formula	space group	case	theory	remark	result
Mo$_2$C	No. 60	interstitial H (H$_\text{i}$), under 1 bar of H2, if no compound forms	r2SCAN	not checked against measurements	base-10 logarithm of the solid solubility of hydrogen at 100 °C in atoms per matrix atom -5.9; base-10 logarithm of the solid solubility of hydrogen at 400 °C in atoms per matrix atom -4.9; base-10 logarithm of the solid solubility of hydrogen at 800 °C in atoms per matrix atom -4.4
V	No. 229	vacancy-trapped hydrogen, vacancies in equilibrium, under 1 bar of H2, if no compound forms	r2SCAN	not checked against measurements; run without spin, though r2SCAN would give the crystal moments	base-10 logarithm of the solid solubility of hydrogen at 100 °C in atoms per matrix atom -27.2; base-10 logarithm of the solid solubility of hydrogen at 400 °C in atoms per matrix atom -16.2; base-10 logarithm of the solid solubility of hydrogen at 800 °C in atoms per matrix atom -11.2
NbC	No. 225	interstitial H (H$_\text{i}$), under 1 bar of H2, if no compound forms	r2SCAN	not checked against measurements; the defect's cell may have distorted, which slightly raises its energy	base-10 logarithm of the solid solubility of hydrogen at 100 °C in atoms per matrix atom -29.9; base-10 logarithm of the solid solubility of hydrogen at 400 °C in atoms per matrix atom -17.9; base-10 logarithm of the solid solubility of hydrogen at 800 °C in atoms per matrix atom -12.4
AlTi$_2$N	No. 194	interstitial H (H$_\text{i}$), under 1 bar of H2, if no compound forms	PBEsol on rescaled r2SCAN geometries	not checked against measurements	base-10 logarithm of the solid solubility of hydrogen at 100 °C in atoms per matrix atom -2.4; base-10 logarithm of the solid solubility of hydrogen at 400 °C in atoms per matrix atom -3.0; base-10 logarithm of the solid solubility of hydrogen at 800 °C in atoms per matrix atom -3.1
V2AlC	P63/mmc	interstitial H, under 1 bar of H2, if no compound forms	PBEsol on rescaled r2SCAN geometries	not checked against measurements	base-10 logarithm of the solid solubility of hydrogen at 100 °C in atoms per matrix atom -4.7; base-10 logarithm of the solid solubility of hydrogen at 400 °C in atoms per matrix atom -4.3; base-10 logarithm of the solid solubility of hydrogen at 800 °C in atoms per matrix atom -4.0
Ag	No. 225	interstitial H (H$_\text{i}$), under 1 bar of H2, if no compound forms	r2SCAN	-	base-10 logarithm of the solid solubility of hydrogen at 100 °C in atoms per matrix atom -11.8; base-10 logarithm of the solid solubility of hydrogen at 400 °C in atoms per matrix atom -7.8; base-10 logarithm of the solid solubility of hydrogen at 800 °C in atoms per matrix atom -5.8
Mo	No. 229	vacancy-trapped hydrogen, vacancies in equilibrium, under 1 bar of H2, if no compound forms	RPBE on rescaled r2SCAN geometries	not checked against measurements	base-10 logarithm of the solid solubility of hydrogen at 100 °C in atoms per matrix atom -35.9; base-10 logarithm of the solid solubility of hydrogen at 400 °C in atoms per matrix atom -20.8; base-10 logarithm of the solid solubility of hydrogen at 800 °C in atoms per matrix atom -13.7
AlTi$_2$C	No. 194	interstitial H (H$_\text{i}$), under 1 bar of H2, if no compound forms	r2SCAN	not checked against measurements; beyond the dilute limit, so only a formal value	base-10 logarithm of the solid solubility of hydrogen at 100 °C in atoms per matrix atom -0.3; base-10 logarithm of the solid solubility of hydrogen at 400 °C in atoms per matrix atom -1.8
HfC	No. 225	interstitial H (H$_\text{i}$), under 1 bar of H2, if no compound forms	PBEsol on rescaled r2SCAN geometries	not checked against measurements	base-10 logarithm of the solid solubility of hydrogen at 100 °C in atoms per matrix atom -14.3; base-10 logarithm of the solid solubility of hydrogen at 400 °C in atoms per matrix atom -9.3; base-10 logarithm of the solid solubility of hydrogen at 800 °C in atoms per matrix atom -7.0
IrO$_2$	No. 136	interstitial H (H$_\text{i}$), under 1 bar of H2, if no compound forms	r2SCAN	not checked against measurements	base-10 logarithm of the solid solubility of hydrogen at 100 °C in atoms per matrix atom -5.6; base-10 logarithm of the solid solubility of hydrogen at 400 °C in atoms per matrix atom -4.7; base-10 logarithm of the solid solubility of hydrogen at 800 °C in atoms per matrix atom -4.3
Ta	Im-3m	H trapped at a vacancy, vacancies in equilibrium, under 1 bar of H2, if no compound forms	r2SCAN+rVV10 on rescaled r2SCAN geometries	not checked against measurements	base-10 logarithm of the solid solubility of hydrogen at 100 °C in atoms per matrix atom -34.1; base-10 logarithm of the solid solubility of hydrogen at 400 °C in atoms per matrix atom -19.9; base-10 logarithm of the solid solubility of hydrogen at 800 °C in atoms per matrix atom -13.3
TiSi2	Cmcm	interstitial H, under 1 bar of H2, if no compound forms	RPBE on rescaled r2SCAN geometries	not checked against measurements	base-10 logarithm of the solid solubility of hydrogen at 100 °C in atoms per matrix atom -20.0; base-10 logarithm of the solid solubility of hydrogen at 400 °C in atoms per matrix atom -12.6; base-10 logarithm of the solid solubility of hydrogen at 800 °C in atoms per matrix atom -9.1
Al	Fm-3m	interstitial H, under 1 bar of H2, if no compound forms	r2SCAN+rVV10 on rescaled r2SCAN geometries	-	base-10 logarithm of the solid solubility of hydrogen at 100 °C in atoms per matrix atom -13.9; base-10 logarithm of the solid solubility of hydrogen at 400 °C in atoms per matrix atom -9.0; base-10 logarithm of the solid solubility of hydrogen at 800 °C in atoms per matrix atom -6.6
HfN	No. 225	interstitial H (H$_\text{i}$), under 1 bar of H2, if no compound forms	r2SCAN+rVV10 on rescaled r2SCAN geometries	not checked against measurements	base-10 logarithm of the solid solubility of hydrogen at 100 °C in atoms per matrix atom -23.4; base-10 logarithm of the solid solubility of hydrogen at 400 °C in atoms per matrix atom -14.6; base-10 logarithm of the solid solubility of hydrogen at 800 °C in atoms per matrix atom -10.6
Re	No. 194	vacancy-trapped hydrogen, vacancies in equilibrium, under 1 bar of H2, if no compound forms	r2SCAN	not checked against measurements	base-10 logarithm of the solid solubility of hydrogen at 100 °C in atoms per matrix atom -42.6; base-10 logarithm of the solid solubility of hydrogen at 400 °C in atoms per matrix atom -25.0; base-10 logarithm of the solid solubility of hydrogen at 800 °C in atoms per matrix atom -16.9